At the HSE06@PBE level, orthorhombic Ge$_{2}$N$_{2}$O (Cmc2$_{1}$, No. 36) shows a calculated electronic band gap of 3.84 eV.

At the hybrid DFT (HSE06) level, a film with its surfaces parallel to the (11$\bar{2}$0) planes of MgSnCTe (~8 Å thick, indexed on the ordered crystal's axes, outermost Te replaced by Se) shows an EA of 4.55 eV.

At the DFT-PBE level, tin at the gallium position ($\mathrm{Sn_{Ga}}$) (site 5 of 8) in monoclinic ordered GaP$_{0.125}$As$_{0.875}$ (Pm, No. 6) (x_Sn = 6.25%) shows a calculated E$_{LUMO}$ − E$_{HOMO}$ of 0.000 eV.

According to DFT-PBEsol, hexagonal Mg$_{10}$CdPb (P$\bar{6}$2m, No. 189) has a N(E) within ~0.4 eV of E$_{F}$ of 0.392 states/eV per atom.

According to DFT-PBEsol, a film with its surfaces parallel to the (0001) planes of germania (approx. thickness 10 Å, Se instead of the outermost O) has an E$_{vac}$ − E$_{VBM}$ of 5.44 eV.

At the RPBE level, the (110) surface of LiPd2Sn (Fm-3m) (9.0 Å film) (remark: doubtful: it includes the strain energy of another functional's geometry) shows a surface energy per unit area of 0.78 J/m^2.

At the DFT-PBEsol level, the (100) surface plane of orthorhombic MoPtNi (Imm2, No. 44) (6.7 Å thin film) shows a ⟨d$_{NN}$⟩ of 2.530 Å, an extent of the slab's atomic coordinates along the surface normal of 5.246 Å and a minimum distance between any two atoms of 2.482 Å.

According to HSE06@PBE, the (110) surface of orthorhombic tridymite (SiO2) (C2221) (13.1 Å film) has a calculated electronic band gap of 3.59 eV. Experimentally, bulk SiO2 (quartz, P3121) has a band gap of 9.0 eV (approximate).

At the DFT-PBEsol level, the (100) surface of GeSi5 (I-4m2) (3.9 Å film, hydrogen-capped) shows an EA of 3.02 eV.

According to DFT (r2SCAN), monoclinic ordered Sn$_{0.75}$Ge$_{0.25}$O$_{2}$ (C2/m, No. 12) has a cell length a of 9.291 Å, a unit-cell parameter b of 6.246 Å and a c-axis length of 4.694 Å.

According to DFT (LDA), the (11$\bar{2}$0) surface plane of rhombohedral InAl$_{2}$BSb$_{4}$ (R3m, No. 160) (6.3 Å thin film) has a surface energy per unit area of 0.44 J/m^2.

At the DFT-PBEsol level, γ-cuprous chloride shows an optical anisotropy Δn (n$_{e}$ − n$_{o}$) of 0.000.

According to DFT (LDA), hexagonal niobium phosphide (P$\bar{6}$m2, No. 187) has a N(E) within ~0.2 eV of E$_{F}$ of 0.336 states/eV per atom and an average electron speed at the Fermi level of 2.989 10⁵ m/s.

At the hybrid DFT (HSE06) level, the (11$\bar{2}$0) surface plane of A-type scandia (10.1 Å thin film) shows an EA of 1.35 eV.

According to PET-OMAD-S (machine-learned potential), orthorhombic SnSi$_{4}$CGe$_{4}$ (Imm2, No. 44) has an incompressibility of 85 GPa.

At the PBE+D3(BJ) level, Cl substituting for S (next to 3 Mo) in W3MoS2Se6 (P3m1) (1 in 6) shows an energy of substitution of 1.17 eV.

At the DFT-PBEsol level, the (11$\bar{2}$0) surface plane of trigonal Li$_{2}$SnN$_{2}$ (P$\bar{3}$m1, No. 164) (9.8 Å thin film) shows an E$_{vac}$ − E$_{VBM}$ of 4.39 eV.

According to SevenNet-0+D3(BJ) (machine-learned potential), PbZrSn2O8 (Cmm2) has an incompressibility of 167 GPa.

According to DFT (r2SCAN), AlVC2 (P3m1) (under +2% of biaxial strain in the (0001) plane (on the ordered crystal's own axes)) has a N(E) within ~0.4 eV of E$_{F}$ of 0.295 states/eV per atom.

According to DFT-PBEsol, W2MoGe3Si3 (Cm) has a N(E) within ~0.2 eV of E$_{F}$ of 0.157 states/eV per atom.

According to HSE06@PBE, a 2D slab of orthorhombic Ge$_{2}$NCl (Pmn2$_{1}$, No. 31) (2 monolayers) has a calculated electronic band gap of 1.35 eV.

According to RPBE, cobalt at the nickel position ($\mathrm{Co_{Ni}}$) (14-fold site) in cubic Mg$_{3}$Ni$_{20}$B$_{6}$ (Fm$\bar{3}$m, No. 225) (1/20 substitution) has a net spin magnetic moment per cell of 1.789 μB and a maximum local spin moment of 1.232 μB.

According to DFT-PBE, the (11$\bar{2}$0) surface plane of trigonal In$_{2}$GaSbAs$_{2}$ (P3m1, No. 156) (4.4 Å thin film) has an E$_{vac}$ − E$_{VBM}$ of 5.02 eV.

At the DFT-PBE level, neutral antisite silicon on the carbon sublattice ($\mathrm{Si_{C}}$) in tetragonal CSi$_{3}$ (P$\bar{4}$m2, No. 115) (supercell of 32 atoms) shows a N(E) within ~0.4 eV of E$_{F}$ of 0.117 states/eV per atom.

At the r²SCAN+rVV10 level, niobium at the titanium position ($\mathrm{Nb_{Ti}}$) in monoclinic TiSi$_{2}$O$_{6}$ (C2, No. 5) (1/4 substitution) shows a net spin magnetic moment per cell of 1 μB and a maximum local spin moment of 0.774 μB.

At the hybrid DFT (HSE06) level, Ga2AlSbAs2 (P3m1) shows a calculated electronic band gap of 0.65 eV.

At the PBE+D3(BJ) level, a 2D form of HfTiAs<sub>2</sub>Br<sub>2</sub> (Pm) (2-layer-thick film) shows an energy of cleavage of 0.46 J/m^2.

At the hybrid DFT (HSE06) level, the (11$\bar{2}$0) surface plane of trigonal ordered ZnS$_{0.5}$Se$_{0.5}$ (P3m1, No. 156) (5.9 Å thin film) shows a calculated smallest direct gap of 3.530 eV.

According to DFT (LDA), monoclinic ordered Mg$_{0.5}$Zn$_{0.5}$Te$_{0.625}$Se$_{0.375}$ (Pm, No. 6) has a directionally averaged hole effective mass (harmonic mean) of 0.345 m_0.

According to DFT-PBE, TiVO4 (I-4m2) has a total magnetic moment per atom of 0.17 μ_B/atom.

According to DFT-PBEsol, CdZnSe2 (Cm) has a mean atomic volume of 25.1 Å^3/atom.

At the PET-MAD-S 1.6 (machine-learned potential) level, B2 C1 Si1 Zn1 (#31) (remark: doubtful: it relaxed to a cell whose proportions differ from the given one's by over 8%) shows an E$_{f}$ of 0.36 eV atom⁻¹.